Computed values

Compound  Symmetry  System  Theory  Remark  Result  measured
BCCa2F3  P4/nbm, #125  -  r2SCAN+rVV10  -  volume 12.2 Å³ per atom  -
FSY  P-62m, #189  -  DFT-r2SCAN  -  net moment 0.00 μB per atom  -
RbInClF3  Cmcm  -  DFT-r2SCAN  -  calculated Kane energy of the transition across the least direct gap 0.20 eV  -
CLiSeY  C2/m, #12  -  rev-vdW-DF2  -  density 4.43 g/cm³; states at Fermi level 0.23 per eV per atom  -
NaO8S2Sc  C2/m, #12  -  r2SCAN+rVV10  -  density 2.85 g/cm³; energy above competing phases -7 meV/atom; cohesive energy 5.06 eV/atom  -
TiTaOs2  Fm-3m  -  DFT-r2SCAN  -  density 16.54 g/cm³; energy above competing phases 33 meV/atom; cohesive energy 7.79 eV/atom; states at Fermi level 0.72 per eV per atom  -
GeLi2O3  Cmc21, #36  temperature: 300  Boltzmann equation in PET-MAD, on a structure that the potential relaxed and DFT didn't  -  share of the lattice thermal conductivity that is tunnelling between modes at 300 K by the Boltzmann equation in a learned potential 2 %; share of the heat-carrying phonons' scattering that is by four-phonon collisions at 300 K by the Boltzmann equation in a learned potential 5 %; free path beyond which half of the heat is carried at 300 K by the Boltzmann equation in a learned potential 46.7 nm  -
InLiMg2S4  P2/m, #10  -  DFT-r2SCAN  -  energy of formation -1.34 eV per atom  -
CaSn2P2  R-3m  -  DFT-r2SCAN  -  net moment 0.00 μB per atom  -
O5Ta2  P-1, #2  -  DFT-r2SCAN  -  energy of formation -3.00 eV per atom  O5Ta2 (β, orthorhombic): formation enthalpy -2047.3 kJ/mol
AlMgPd  Pnma, #62  wavelength: 633, thickness: 10  DFT-PBE  -  least plasma energy over polarisations 5.12 eV; reflectance at 633 nm 76 %; plasmonic quality −ε1/ε2 at 633 nm 1.21; lightness L* 87; redness a* 2; yellowness b* 17  -
LiP4Rh6  P-6m2, #187  -  DFT-PBEsol  -  logarithmic mean energy of the phonons that couple 18.3 meV; London penetration depth without defects 82 nm; coherence length without defects 469 nm; product of λ and the phonons' mean square energy 249 meV²  -
zincblende BP  F-43m, #216  (331) slab  DFT-r2SCAN  may be polar  surface energy 2.42 J/m²  -
PtSnTa6  Pm-3, #200  -  DFT-r2SCAN  the magnetic order is undecided  largest atomic moment 0.08 μB; magnetisation 0.06 T; size of the spin polarisation at Fermi level 18 %; lead of parallel spins over the best other order 1 meV per magnetic atom  -
B2Hf4N3  P-3m1, #164  -  DFT-r2SCAN  -  density 12.98 g/cm³; energy above competing phases 37 meV/atom; cohesive energy 7.40 eV/atom; states at Fermi level 0.24 per eV per atom  -
Cd2LaO6Sb  R3, #146  -  PBE0  -  energy of formation -1.87 eV per atom  -
Bi4O7  P212121, #19  nonmagnetic calculation  r2SCAN+rVV10  -  energy of formation -1.25 eV per atom  -
Ca2HfO6Ti  R3, #146  -  DFT-HSE06  -  calculated band gap 5.01 eV  -